DFT results

Calculations on C49 titanium disilicide (Cmcm) (uniaxially strained by +1.5% along [001]) with rMS-RPBEl yield a density of states within about 0.2 eV of the Fermi energy of 0.260 states/eV per atom, an elastic strain energy of 2.703 meV atom⁻¹ and a σ (uniaxial, tension positive) of 4.082 GPa.
With PBEsol, we obtain for In$_4$NSb$_3$ (R3m) a density of states within about 0.2 eV of the Fermi energy of 0.196 states/eV per atom.
Calculations on AgAl$_7$ (Cmmm) (at the lattice parameters of CuAl$_7$) with HISS yield a density of states within about 0.2 eV of the Fermi energy of 0.263 states/eV per atom.
Calculations on ScSnTe (P4/nmm) ((001)-plane biaxial strain: -0.5%) with HSE06 yield a density of states within about 0.2 eV of the Fermi energy of 0.346 states/eV per atom, an elastic strain energy of 0.681 meV atom⁻¹ and a mean in-plane stress σ$_∥$ (positive = tensile) of -0.863 GPa.
With HSE06, we obtain for TiWN$_2$ (Pmmn) a density of states within about 0.2 eV of the Fermi energy of 0.080 states/eV per atom.
With r2SCAN, we obtain for Y$_3$CuIn$_2$Al$_3$ (P-62m) a density of states within about 0.2 eV of the Fermi energy of 0.430 states/eV per atom.
With WC, we obtain for La$_2$Rh$_3$Ge (R-3m) ((0001)-plane biaxial strain: -3%) a density of states within about 0.2 eV of the Fermi energy of 0.571 states/eV per atom.
Calculations on Mn$_2$CoIn (F-43m) ((111)-plane biaxial strain: -1.5%) with PBEsol+SOC (remark: not the ground state) yield a density of states within about 0.2 eV of the Fermi energy of 0.695 states/eV per atom, a maximum atom-resolved spin moment of 3.406 Bohr magnetons and a maximum absolute m$_{orb}$ over all atomic sites of 0.063 Bohr magnetons.